crystal; space group; system; functional; electron affinity (EA) [eV]
(100) BeCd₂SeTe₂ surface; Imm2; 8.4 Å thick film; SCAN; 3.68